First-principles data

gaseous Ni(OH)(Me-amd)⁺ (quartet, cation of: (N,N'-dimethylacetamidinato)(hydroxo)nickel) was studied in ωB97X-D3(BJ) (remark: a ground state's spin is unsure), where its distance between the nickel and oxygen atoms equals 1.707 Å, its r(Ni-N) (center to ligand) equals 2.022 Å, its N–Ni–N angle equals 65 °, its smallest N–Ni–O bond angle equals 143 ° and its maximum N-Ni-O angle equals 147 °.